First-principles data

At the hybrid DFT (HSE06) level, CuCdAlS3 in C2221 (carriers: holes) shows a minimum effective mass of holes over all directions at the HSE06 level of 1.84 m_0, a HSE06 hole effective mass along the heaviest direction of 2.15 m_0, an assured m*<sub>DOS</sub>,h (HSE06) of 2.76 m_0, a hole Fermi surface complexity factor (HSE06) of 3.3, an assured N<sub>v</sub>*K* for holes (HSE06) of 1.8 and a smallest HSE06-calculated vertical energy distance from the hole band to the next band near the VB edge of 0.03 eV.
According to hybrid DFT (HSE06), monoclinic InCdAgS<sub>3</sub> in Cc, monoclinic (carriers: holes) has a minimum effective mass of holes over all directions at the HSE06 level of 0.93 m_0, a HSE06 hole effective mass along the heaviest direction of 3.08 m_0, an assured m*<sub>DOS</sub>,h (HSE06) of 1.53 m_0, a hole Fermi surface complexity factor (HSE06) of 1.2, an assured N<sub>v</sub>*K* for holes (HSE06) of 1.2 and a smallest HSE06-calculated vertical energy distance from the hole band to the next band near the VB edge of 0.03 eV.
According to hybrid DFT (HSE06), Cd5SeS4 in Cmc21 (carriers: holes) has a minimum effective mass of holes over all directions at the HSE06 level of 1.04 m_0, a HSE06 hole effective mass along the heaviest direction of 1.47 m_0, a valence-band DOS effective mass m<sub>d</sub>* from HSE06 of 1.33 m_0, an assured m*<sub>DOS</sub>,h (HSE06) of 1.33 m_0, a hole Fermi surface complexity factor (HSE06) of 1.2 and an assured N<sub>v</sub>*K* for holes (HSE06) of 1.2.